DFT results

With HSE06 ΔSCF on r2SCAN geometries, we obtain for a Zn atom (neighbours O at 1.96, 1.96 and 1.98 Å; H at 1.62 Å; nearest metal Zn at 2.69 Å; 1.62 Å from the defect) at an O vacancy holding one H (charge +1; as H on metal; the missing O was bonded to 3 In and 1 Zn; nearest metals Zn at 1.9 Å, In at 2.1 Å, In at 2.2 Å, In at 2.8 Å and Zn at 3.0 Å) in amorphous oxide with a metal composition of In:Ga:Zn = 5:1:3 (remark: not checked against measurements; a learned potential made the glass; without the cell's charged background, about 0.2 eV higher per unit of positive charge) a core-level Zn 2p binding-energy shift (relative to its element's mean in the defect-free film) of 0.41 eV. Calculations on a Zn atom (neighbours O at 1.95, 1.96, 2.01 and 2.07 Å; nearest metal Zn at 2.89 Å) in non-crystalline In-Zn oxide of metal composition In:Zn = 2:1 (defect-free, melt-quenched sample 4) with HSE06 ΔSCF on r2SCAN geometries (remark: not checked against measurements; a learned potential made the glass) yield a core-level Zn 2p binding-energy shift (relative to its element's mean in the defect-free film) of -0.09 eV. With HSE06 ΔSCF on r2SCAN geometries, we obtain for a Zn atom (with a share of the trapped electrons; neighbours O at 1.91 and 2.03 Å; nearest metal Zn at 2.34 Å; 2.6 Å from the defect) at interstitial H (charge -1; as a hydroxyl; nearest metals Zn at 2.3 Å, Zn at 2.3 Å, Zn at 2.6 Å, In at 2.6 Å and In at 2.6 Å) in non-crystalline In-Zn oxide of metal composition In:Zn = 1:5 (remark: not checked against measurements; a learned potential made the glass; metals trap two of the electrons, and in HSE06 such forms are almost never as stable as charge +1; without the cell's charged background, about 0.2 eV higher per unit of positive charge) a core-level Zn 2p binding-energy shift (relative to its element's mean in the defect-free film) of 0.64 eV. With HSE06 ΔSCF on r2SCAN geometries, we obtain for a metal with a share of the trapped electrons at an O vacancy (charge 0) in amorphous In-Ga-Zn oxide (In:Ga:Zn = 2:1:1) (remark: not checked against measurements; a learned potential made the glass; some sites may ionize in a larger cell) a core-level Zn 2p binding-energy shift (relative to its element's mean in the defect-free film, mean over 6 sites where that is Zn) of 0.08 eV, a core-level Zn 2p binding-energy shift (relative to its element's mean in the defect-free film, lowest of 6 sites where that is Zn) of -0.42 eV, a core-level Zn 2p binding-energy shift (relative to its element's mean in the defect-free film, highest of 6 sites where that is Zn) of 0.48 eV and a scatter (1σ) of the core-level Zn 2p binding-energy shift (over 6 sites where that is Zn) of 0.36 eV. With HSE06 ΔSCF on r2SCAN geometries, we obtain for a Zn atom (with a share of the trapped electrons; neighbours O at 1.96, 2.21 and 2.31 Å; nearest metal Zn at 2.53 Å; 1.57 Å from the defect) at an O vacancy with one H 3.4 Å away (charge -1; as H on metal; the missing O was bonded to 2 Ga and 2 Zn; the metals nearest to the vacant site are Zn at 1.3 Å, Zn at 1.6 Å, Ga at 2.3 Å, In at 2.8 Å and Ga at 3.2 Å) in amorphous InGaZnO4 cooled from the melt at 3 K/ps (remark: not checked against measurements; a learned potential made the glass; it may ionize in a larger cell; metals trap two of the electrons, and in HSE06 such forms are almost never as stable as charge +1; without the cell's charged background, about 0.2 eV higher per unit of positive charge) a core-level Zn 2p binding-energy shift (relative to its element's mean in the defect-free film) of -0.29 eV. With HSE06 ΔSCF on r2SCAN geometries, we obtain for a Zn atom (neighbours O at 2.03, 2.06, 2.11 and 2.28 Å; H at 1.65 Å; nearest metal Zn at 2.80 Å; 1.65 Å from the defect) at an O vacancy holding one H (charge -1; as H on metal; the missing O was bonded to 4 Zn; nearest metals Zn at 1.7 Å, Zn at 1.8 Å, Zn at 2.3 Å, Zn at 3.2 Å and Zn at 3.4 Å) in non-crystalline In-Zn oxide of metal composition In:Zn = 1:2 (remark: not checked against measurements; a learned potential made the glass; it may ionize in a larger cell; metals trap two of the electrons, and in HSE06 such forms are almost never as stable as charge +1; includes a lasting rearrangement of the glass; without the cell's charged background, about 0.2 eV higher per unit of positive charge) a core-level Zn 2p binding-energy shift (relative to its element's mean in the defect-free film) of 0.33 eV. With HSE06 ΔSCF on r2SCAN geometries, we obtain for a Zn atom (neighbours O at 1.85, 1.86 and 1.89 Å; nearest metal Ga at 2.99 Å; 2.54 Å from the defect) at an O vacancy (charge +2; the missing O was bonded to 2 In, 1 Ga and 1 Zn; nearest metals In at 2.3 Å, In at 2.5 Å, Ga at 2.5 Å, Zn at 2.5 Å and In at 3.3 Å) in amorphous oxide with a metal composition of In:Ga:Zn = 1:2:1 (remark: not checked against measurements; a learned potential made the glass; without the cell's charged background, about 0.2 eV higher per unit of positive charge) a core-level Zn 2p binding-energy shift (relative to its element's mean in the defect-free film) of 0.88 eV. Calculations on a Zn atom (neighbours O at 1.91, 1.96, 1.98, 2.10 and 2.27 Å; nearest metal Zn at 2.83 Å; 2.67 Å from the defect) at interstitial H (charge +1; as a hydroxyl; nearest metals In at 2.6 Å, In at 2.6 Å, Zn at 2.7 Å, Zn at 2.7 Å and In at 3.0 Å) in amorphous oxide with a metal composition of In:Ga:Zn = 5:1:6 with LAK ΔSCF on r2SCAN geometries (remark: not checked against measurements; a learned potential made the glass; without the cell's charged background, about 0.2 eV higher per unit of positive charge) yield a core-level Zn 2p binding-energy shift (relative to its element's mean in the defect-free film) of -0.48 eV. With PBEsol ΔSCF on HSE06 geometries, we obtain for a Zn atom (bonded to 3 O at 1.94 to 2.10 Å and 1 Zn at 2.61 Å; 1.7 Å from the defect's centre; 2.6 Å into the amorphous InGaZn4O7 from the interface) at an O vacancy (charge 0; 2.7 Å into the amorphous InGaZn4O7 from the interface) in a stack of amorphous HfO2 on amorphous InGaZn4O7 (remark: atoms' shifts narrowly missed their lab check; one small model of the interface) a core-level Zn 2p binding-energy shift (relative to the mean line inside the amorphous InGaZn4O7 without the defect) of -0.03 eV, an initial-state part of the Zn 2p shift (relative to the mean line inside the amorphous InGaZn4O7 without the defect) of 0.55 eV and a final-state (screening) part of the Zn 2p shift (relative to the mean line inside the amorphous InGaZn4O7 without the defect) of -0.58 eV. Calculations on a Zn atom (neighbours O at 1.93, 2.02 and 2.08 Å; H at 1.73 Å; nearest metal In at 3.09 Å; 1.73 Å from the defect) at an O vacancy holding one H (charge +1; as H on metal; the missing O was bonded to 2 In and 2 Zn; nearest metals Zn at 1.9 Å, In at 2.2 Å, In at 2.3 Å, Zn at 2.7 Å and In at 3.8 Å) in amorphous In-Zn oxide (In:Zn = 5:1) with HSE06 ΔSCF on r2SCAN geometries (remark: not checked against measurements; a learned potential made the glass; without the cell's charged background, about 0.2 eV higher per unit of positive charge) yield a core-level Zn 2p binding-energy shift (relative to its element's mean in the defect-free film) of 0.29 eV. With r2SCAN ΔSCF, we obtain for a Zn atom (with a share of the trapped electrons; neighbours O at 1.96, 2.06 and 2.16 Å; nearest metal Ga at 2.33 Å; 1.83 Å from the defect) at an O vacancy holding one H (charge -1; as H on metal; the missing O was bonded to 1 In, 1 Ga and 2 Zn; nearest metals Ga at 1.8 Å, Zn at 1.8 Å, In at 2.4 Å, Zn at 2.4 Å and Ga at 2.6 Å) in amorphous oxide with a metal composition of In:Ga:Zn = 3:2:1 (remark: not checked against measurements; a learned potential made the glass; it may ionize in a larger cell; metals trap two of the electrons, and in HSE06 such forms are almost never as stable as charge +1; without the cell's charged background, about 0.2 eV higher per unit of positive charge) a core-level Zn 2p binding-energy shift (relative to its element's mean in the defect-free film) of -0.05 eV. With r2SCAN ΔSCF, we obtain for a Zn atom (neighbours O at 1.92, 2.06 and 2.28 Å; H at 1.55 Å; nearest metal Zn at 3.26 Å; 1.55 Å from the defect) at interstitial H (charge -1; as H on metal; nearest metals Zn at 1.6 Å, Ga at 2.9 Å, Zn at 3.0 Å, Zn at 3.2 Å and Ga at 3.4 Å) in amorphous Ga-Zn oxide (Ga:Zn = 1:2) (remark: not checked against measurements; a learned potential made the glass; usually not the lowest form at this charge; without the cell's charged background, about 0.2 eV higher per unit of positive charge) a core-level Zn 2p binding-energy shift (relative to its element's mean in the defect-free film) of -0.33 eV.